Calculated properties

Crystal  Case  Theory  Longest C–H bond in the adsorbed species [angstrom]  Adsorbate C–C bond length [angstrom]
Al(N(CH3)2)2(Me-AMD) adsorbed on the Al/Ru-terminated RuAl(110) surface  Me-amd: N,N'-dimethylacetamidinate  rev-vdW-DF2  1.17  1.51